First-principles data

When the (10-1) facet of AgRhF6 (P-1) (terminated by F over 2 F, from the bulk band edges) is calculated with DFT (r2SCAN), the electron affinity is 7.86 eV. When the (100) surface of ScRhZn4 (F-43m) (ending in Rh over 2 Zn, from the bulk band edges) is calculated with DFT (r2SCAN), the electron affinity is 3.73 eV. We ran hybrid DFT (HSE06) on the (10-14) surface of Sr2YSbO6 (R-3) (ending in O over O and Sr2YSbO2, from the bulk band edges) and found that its electron affinity is 1.53 eV. When the (10-11) facet of high-temperature Ba3Y(BO3)3 (terminated by a half layer of YO2 over 2 O, from the bulk band edges) is calculated with hybrid DFT (HSE06), the electron affinity is 0.41 eV. When the (31-1) facet of Ca2HfSnN4 (P2/m) (terminated by N (out of Ca2HfSnN4) over Ca2HfSnN3 (out of Ca2HfSnN4) and Ca2HfSnN4, from the bulk band edges) is calculated with DFT (r2SCAN), the electron affinity is 2.41 eV. We ran r2SCAN+rVV10 on the (001) facet of C5H4N2O5Pb (P21/c) (terminated by H (out of PbH2O) over H (out of PbH2O), O (out of CO2N), H (out of CHON), CON (out of CHON), C3O, CON (out of CO2N), H, PbHO (out of PbH2O), PbHO (out of PbH2O) and H, from the bulk band edges) and found that its electron affinity is 2.81 eV. We ran hybrid DFT (HSE06) on the (110) facet of zircon (ZrSiO4) (terminated by 2 O over ZrSi, from the bulk band edges) and found that its electron affinity is 2.80 eV. We ran DFT (r2SCAN) on the (011) facet of Sr2InIrO6 (P21/c) (terminated by a half layer of In over O, from the bulk band edges) and found that its electron affinity is 4.29 eV.